First-principles data

HSE06 ΔSCF on r²SCAN+rVV10 geometries predicts that a C atom (in C6H18Cl2GeSbSi2; bonded to 3 H and Si; one of 6 alike) of the adsorbed product of the step O-GeCl3* + Sb(SiMe3)3 → O-GeCl2(Sb(SiMe3)2)* + SiMe3Cl (earlier: GeCl4 binds at O-H and loses Cl as HCl) on hydroxylated α-cristobalite SiO2(101) (single silanols, 4.9 OH/nm²) (areal coverage of 0.61 per square nanometer) (remark: its lab check passed, but had no case like this; the product may have lower forms; less sure, as electrons probably drifted into a level that the hole pulls down) has a C 1s BE (vs. E_vac of the adsorbate-free surface, one-point calibration to experiment) of 289.69 eV.
r²SCAN ΔSCF on r²SCAN+rVV10 geometries gives a C atom (in C8H21N3Ta; bonded to 2 H, N and C; one of 2 alike) of the adsorbed product of the step N-Ta(NtBu)(NEt2)2* + NH3 → N-Ta(NtBu)(NH2)(NEt2)* + HNEt2 (earlier: Ta(NtBu)(NEt2)3 binds at N-H and loses NEt2 as HNEt2) on β-Si3N4(0001) termination carrying 6.0 NH2 + 6.0 NH per nm² (areal coverage of 0.67 per square nanometer) (remark: its lab check passed, but had no case like this; the product may have lower forms) a C 1s BE (vs. E_vac of the adsorbate-free surface, one-point calibration to experiment) of 290.10 eV.
r²SCAN ΔSCF on r²SCAN+rVV10 geometries predicts that a C atom (bonded to 3 H and Al; one of 2 alike) of intact adsorbed AlMe2(OiPr) on clean Ge(100)-p(2×2) surface with asymmetric dimers (areal coverage of 0.78 per square nanometer) (remark: its lab check passed, but had no case like this) has a C 1s BE (vs. E_vac of the adsorbate-free surface, one-point calibration to experiment) of 287.98 eV.
r²SCAN ΔSCF on r²SCAN+rVV10 geometries gives a C atom (in C8H24N4Ta; bonded to 3 H and N; C-N 1.48 Å; one of 6 alike) of reacted Ta(NMe2)5 (split into C8H24N4Ta (on Al and N) and C2H6N (on Al)) on clean AlN(10-10) surface (areal coverage of 0.59 per square nanometer) (remark: its lab check passed, but had no case like this; other products may be lower) a C 1s BE (vs. E_vac of the adsorbate-free surface, one-point calibration to experiment) of 291.21 eV.
r²SCAN ΔSCF on r²SCAN+rVV10 geometries gives a C atom (bonded to 3 C) of intact adsorbed Ru(EtCp)2 on bare Cu(100) (coverage 0.99 per nm²) (remark: its lab check passed, but had no case like this; partly dissociated, with a bond stretched by over 18%) a C 1s binding energy (referenced to the Fermi level, calibrated to one measured line) of 284.53 eV.
HSE06 ΔSCF on r²SCAN+rVV10 geometries predicts that a C atom (bonded to H, 2 C and Ru; one of 5 alike) of intact adsorbed RuCpEt(CO)2 on hydroxylated m-ZrO2(-111) slab with 4.5 bridge-bonded OH per nm² of surface (areal coverage of 0.75 per square nanometer) (remark: its lab check passed, but had no case like this) has a C 1s BE (vs. E_vac of the adsorbate-free surface, one-point calibration to experiment) of 290.41 eV.
HSE06 ΔSCF on r²SCAN+rVV10 geometries predicts that a C atom (bonded to 2 H, C and S) of intact adsorbed EtSH on bare wurtzite ZnO(10-10) (coverage 0.75 per nm²) (remark: its lab check passed, but had no case like this; at best metastable, as a reacted form is lower) has a C 1s BE (vs. E_vac of the adsorbate-free surface, one-point calibration to experiment) of 291.34 eV.
PBEsol ΔSCF on r²SCAN+rVV10 geometries gives a C atom (bonded to 3 H and Al; one of 3 alike) of intact adsorbed AlMe3 on (111)-oriented TiN with one NH on every N site of the next growth layer (areal coverage of 1.08 per square nanometer) (remark: its lab check passed, but had no case like this; an idealized termination; the hole is probably overscreened in this small cell) a C 1s binding energy (referenced to the Fermi level, calibrated to one measured line) of 283.76 eV.
r²SCAN ΔSCF on r²SCAN+rVV10 geometries gives a C atom (bonded to 3 H and C) of intact adsorbed EtOH on hydroxylated m-HfO2(001) slab with 7.6 bridge-bonded OH per nm² of surface (areal coverage of 0.95 per square nanometer) (remark: its lab check passed, but had no case like this) a C 1s BE (vs. E_vac of the adsorbate-free surface, one-point calibration to experiment) of 290.59 eV.
r²SCAN ΔSCF on r²SCAN+rVV10 geometries gives a C atom (bonded to H, O and 2 C; one of 3 alike) of intact adsorbed Al(OiPr)3 on hydroxylated α-Al2O3(0001), with 15.3 bridging OH per nm² (coverage 0.73 per nm²) (remark: its lab check passed, but had no case like this) a C 1s BE (vs. E_vac of the adsorbate-free surface, one-point calibration to experiment) of 290.86 eV.
PBEsol ΔSCF on r²SCAN+rVV10 geometries predicts that a C atom (bonded to H and 2 C, and to 2 W of the surface; C-C 1.45 to 1.47 Å, C-surface W 2.37 to 2.52 Å) of intact adsorbed benzotriazole on uncovered (110) face of tungsten (areal coverage of 0.88 per square nanometer) (remark: its lab check passed, but had no case like this) has a C 1s binding energy (referenced to the Fermi level, calibrated to one measured line) of 285.04 eV.
HSE06 ΔSCF on r²SCAN+rVV10 geometries gives a C atom (in C7H11NZr; bonded to H, 2 C and Zr; one of 5 alike) of the adsorbed product of the step O-H* + O-Zr(C5H5)(NMe2)2* → (O)2Zr(C5H5)(NMe2)* + HNMe2 (earlier: ZrCp(NMe2)3 binds at O-H and loses NMe2 as HNMe2) on hydroxylated hexagonal La2O3(0001), with 10.0 OH per nm² (coverage 0.83 per nm²) (remark: its lab check passed, but had no case like this; one of several forms of this termination; the surface is metastable, as it has a lower form; the product may have lower forms; a little less sure, as it converged slowly) a C 1s BE (vs. E_vac of the adsorbate-free surface, one-point calibration to experiment) of 288.28 eV.